Simulation summary

Task: estimate the PET-OMat-S (machine-learned potential) result for a (0001) slab of Ni2AgIn2 [No. 164] (10.4 Å film).
Answer: surface energy γ 0.88 J m-2

Task: estimate the PET-OMat-S (machine-learned potential) result for a (11-20) slab of Ti2VC [No. 194] (7.3 Å film).
Answer: surface energy γ 2.02 J m-2

Task: estimate the LDA result for a (010) slab of pucherite (bismuth orthovanadate) (17.8 Å film) (remark: doubtful: it includes the strain energy of another functional's geometry).
Answer: surface energy γ 0.47 J m-2

Task: estimate the r2SCAN result for a (010) slab of Si5CGe4 [No. 8] (3.7 Å film) (remark: doubtful: it includes the strain energy of another functional's geometry).
Answer: surface energy γ 0.99 J m-2

Q: What does PBEsol give for a (110) slab of Pt2AuZn3 [No. 123] (4.0 Å film)?
A: The surface energy γ is 1.59 J m-2.

Q: What does PBEsol give for the (010) surface of In5N2As2Sb [Cm] (4.0 Å film)?
A: The surface energy γ is 0.39 J m-2.

Q: What does HISS+SOC give for a (110) slab of Pb2SSe [No. 141] (8.5 Å film) (remark: doubtful: it includes the strain energy of another functional's geometry)?
A: The surface energy γ is 0.19 J m-2.

Q: What does MACE-MPA-0+D3(BJ) (machine-learned potential) give for a (100) slab of Hg2ZnO3 [No. 36] (5.3 Å film)?
A: The surface energy γ is 0.60 J m-2.